Calculated properties

## amorphous InGaZnO4 of low density (5.53 g/cm³), Zn atom (with a share of the trapped electrons; neighbours O at 2.01, 2.01 and 2.06 Å; nearest metal Ga at 2.51 Å; 1.76 Å from the defect) at an O vacancy (charge 0; the missing O was bonded to 1 In, 2 Ga and 1 Zn; nearest metals Ga at 1.7 Å, Zn at 1.8 Å, In at 2.4 Å, Ga at 2.5 Å and Ga at 3.4 Å)
HSE06 on r2SCAN geometries results
remark: such values missed their lab check; a learned potential made the glass
⁶⁷Zn quadrupolar coupling constant C_Q: 13.9 MHz
quadrupolar asymmetry parameter η$_{Q}$: 0.78